Computed values

* TiBaP2S8 [P-3, #147]: r²SCAN unit cell dimension a 5.966 angstrom, lattice parameter c 8.645 angstrom
* C11b MoGe2: r²SCAN unit cell dimension a 3.319 angstrom, lattice parameter c 8.190 angstrom; vs measured: a = 3.313, c = 8.195 Å (β, X-ray diffraction)
* MgPb4S2Se3 [R3m]: HSE06 unit cell dimension a 4.193 angstrom, lattice parameter c 52.03 angstrom, theoretical density 7.258 g/cm³, average distance from each atom to its closest neighbor 2.932 angstrom, min. internuclear distance 2.737 angstrom
* Y2Ni4ZnAs3 [C222], Cu substituting for Ni (site 2 of 3), 1 in 12: r²SCAN unit cell dimension a 5.631 angstrom, unit-cell edge length b 5.638 angstrom, lattice parameter c 9.844 angstrom, mean distance between the dopant and its 4 nearest neighbours 2.435 angstrom, atomic volume change ΔΩ/Ω_0 0.530 %
* CaSrSi [P31m, #157], Zn substitutional on Si (next to 6 Ca and 3 Sr), 1 in every 9 substituted: PBEsol unit cell dimension a 8.016 angstrom, lattice parameter c 4.800 angstrom, mean distance between the dopant and its 9 nearest neighbours 3.245 angstrom, atomic volume change ΔΩ/Ω_0 1.045 %
* Al2MgSe4 [I-4, #82]: r²SCAN unit cell dimension a 5.771 angstrom, lattice parameter c 10.75 angstrom
* In3Al5P8 [R3m], S substituting for P (site 1 of 8), 1 in 24: r²SCAN unit cell dimension a 3.980 angstrom, lattice parameter c 78.24 angstrom, mean distance between the dopant and its 4 nearest neighbours 2.538 angstrom, atomic volume change ΔΩ/Ω_0 -0.123 %
* In3RhLa3Si2 [P31m, #157]: r²SCAN unit cell dimension a 7.470 angstrom, lattice parameter c 4.504 angstrom